* reaction Ru(Me-amd)2(CO)2* → Ru(Me-amd)2(CO)* + CO* on Ru(0001) precovered with 12.6 Si per nm², 1.59 nm² cell, Me-amd: N,N'-dimethylacetamidinate: rev-vdW-DF2 (remark: this method missed its lab check on clean surfaces' barriers; the layer has a lower arrangement that the search missed; the surface itself rearranges; the layer rearranges into a lower form than its reference; the search may have missed a lower arrangement of the layer; the clean surface was searched harder than the layer; DFT didn't follow the whole path; it binds differently on the clean surface) transition-state destabilisation relative to the clean surface, both energies referenced to the gas (positive = less stable) 4.04 eV